InGa$_4$Bi intermetallic (space group P6/mmm), (11$\bar{2}$0)-oriented surface, 4.7 Å slab | vdW-DF3-opt2 (remark: doubtful: it includes the strain energy of another functional's geometry) | γ$_{surf}$: 0.5 J/m2
NaCrSi$_2$O$_6$ pyroxene, neutral sodium monovacancy, 40-atom simulation cell | hybrid DFT (HSE06) | computed largest spacing between adjacent energy levels near the Fermi level: 3.663 eV | net spin magnetization integrated over the cell: 11 μB | maximum spin magnetic moment on a single atom: 2.571 μB
Ag$_5$Sn$_2$ intermetallic (space group P$\bar{1}$), gold substituting for silver (next to 8 Ag and 4 Sn), 1 out of 20 | r2SCAN+SOC | electronic density of states near the Fermi level (within about 0.4 eV): 0.296 states/eV per atom
Hf3SnS4Se4 (space group P3m1), Br substituting for S (site 2 of 4), 1 in 12 | DD-r2SCANH | computed largest spacing between adjacent energy levels near the Fermi level: 1.009 eV | computed HOMO-LUMO gap: 0.000 eV
HfTi2N (space group Cmmm), (100) surface, 11.4 Å film | WC | work function Φ: 4.2 eV
IrCo8 (space group I4/mmm), (001) surface, 3.5 Å film | DFT-PBEsol | γ$_{surf}$: 2.9 J/m2
Ti$_{10}$Sn$_7$ intermetallic (space group P$\bar{3}$1m), hafnium substituting for titanium (14-fold site), 1 out of 20 | PET-OMAD-S (machine-learned potential) | substitution energy: 0.1 eV
SrAgCu intermetallic (space group I$\bar{4}$m2), (100)-oriented surface, 6.4 Å slab | hybrid DFT (HSE06) | computed bandgap energy: 0.0 eV